Calculated properties

HSE run on C12H8CaN2O6 (space group P21/c) finished: theoretical least direct gap = 3.87 eV, theoretical band gap with spin-orbit coupling = 3.87 eV
HSE run on Rb3Ag(PO4)2 (space group P-1) finished: theoretical least direct gap = 2.26 eV, theoretical band gap with spin-orbit coupling = 2.16 eV
HSE run on ClCoO₄Tc (space group P1̄) finished: theoretical least direct gap = 2.54 eV
GW (G₀W₀@r2SCAN) run on O₄PrTa (space group P2₁/c) (remark: 4f levels left out) finished: theoretical least direct gap = 5.72 eV, quasiparticle weight at valence top = 0.76, quasiparticle weight at conduction bottom = 0.81, theoretical band gap with spin-orbit coupling = 5.55 eV, theoretical least direct gap with spin-orbit coupling = 5.63 eV
HSE run on LaO₃Rb₃ (space group Imma) finished: theoretical least direct gap = 2.51 eV, theoretical band gap with spin-orbit coupling = 2.46 eV
r2SCAN+rVV10 run on Cl₂IKO₂ (space group Cmcm) finished: theoretical least direct gap = 3.77 eV, theoretical band gap with spin-orbit coupling = 3.65 eV
HSE run on Br₅Rb₃Tl₂ (space group C2/m) finished: theoretical least direct gap = 4.21 eV, theoretical band gap with spin-orbit coupling = 3.87 eV, theoretical least direct gap with spin-orbit coupling = 3.91 eV
HSE run on AcAs (space group Fm3̄m) finished: theoretical least direct gap = 0.70 eV, theoretical band gap with spin-orbit coupling = 0.26 eV, theoretical least direct gap with spin-orbit coupling = 0.39 eV
HSE run on Mg4ZrN4 (space group P-1) finished: theoretical least direct gap = 2.54 eV, theoretical band gap with spin-orbit coupling = 2.41 eV
HSE run on Cs₂S₆ThU (space group Fm3̄m) finished: theoretical least direct gap = 1.79 eV, theoretical band gap with spin-orbit coupling = 1.31 eV, theoretical least direct gap with spin-orbit coupling = 1.47 eV
HSE run on BiCl₆LiPb (space group P3̄1c) finished: theoretical least direct gap = 3.91 eV, theoretical band gap with spin-orbit coupling = 2.69 eV, theoretical least direct gap with spin-orbit coupling = 2.69 eV
HSE run on Rb3TlW2S8 (space group P-3m1) finished: theoretical least direct gap = 2.60 eV, theoretical band gap with spin-orbit coupling = 2.27 eV, theoretical least direct gap with spin-orbit coupling = 2.33 eV